[r²SCAN] amorphous InGaZnO4 of low density (5.24 g/cm³), O atom (bonded to 2 In and 1 Ga; 3.12 Å from the defect) at interstitial H (charge -1; as H on metal; nearest metals Zn at 1.6 Å, Zn at 1.7 Å, Ga at 3.0 Å, In at 3.1 Å and Zn at 3.1 Å) (remark: such values missed their lab check; a learned potential made the glass; usually not the lowest form at this charge; includes a lasting rearrangement of the glass; the sign means little, as η is near 1): ¹⁷O quadrupole coupling constant (C_Q) = 4.49 MHz, quadrupolar asymmetry parameter η_Q = 0.92